Crystal, Case, Method, Remark, "Molecular adsorption energy, E(surface + molecule) − E(surface) − E(molecule) [eV]"
amorphous HfO₂ surface with an OH density of 6.7 nm⁻², "trimethylindium adsorbed on a full inhibitor layer of butanethiol (bound by BuSH + OH* → C4H9S* + H2O; 3.3 per nm²), 1.19 nm² supercell", HSE06-D3(BJ)//r²SCAN+rVV10, not checked against measurements; one patch of a glass that a learned potential made, -0.96